{"compound": "Pt1 S6 V2", "system": "substitutional Ti on the vanadium site in a sheet, 1 in 6", "method": "PBEsol", "workfunction [eV]": 5.62}
{"compound": "Al4 As1 P1 Sb2", "space_group": "P3m1", "method": "PET-OMAD-S+D3(BJ) (machine-learned potential)", "heat of formation [eV/atom]": -0.18}
{"compound": "ordered Sc4Se1.5S1.5", "space_group": "C2/m", "method": "MACE-MPA-0 (machine-learned potential)", "Voigt–Reuss–Hill shear modulus [GPa]": 39.31, "VRH-averaged elastic modulus E [GPa]": 100.0, "highest Γ-point phonon frequency of the simulation cell [cm-1]": 337.2, "enthalpy of mixing ΔH_mix from the Cmmm end members Sc4S3 and Sc4Se3 [meV atom⁻¹]": 17.35, "Poisson's ratio (Voigt–Reuss–Hill average)": 0.272, "speed of sound (longitudinal, polycrystalline) [km/s]": 5.625}
{"compound": "Sn2 Ta5 W1", "space_group": "P-4m2", "method": "r2SCAN-L", "D(E) averaged from about 0.4 eV below to about 0.4 eV above EF [states/eV per atom]": 0.856, "enthalpy of mixing ΔH_mix from the Pm-3n end members W3Sn and Ta3Sn [meV atom⁻¹]": -39.20}